Calculated properties

InGaAlP3 (Cm), Cm order with 71% unlike pairs; GFN1-xTB (tight binding); volume per atom 23 Å^3/atom
SnTi3O8 (P-4, no. 81); BLYP; volume per atom 26 Å^3/atom